LaPtCuSn2 (P21/m) by anisotropic Eliashberg theory in r2SCAN → Tc (anisotropic Eliashberg, r2SCAN) 0.5 K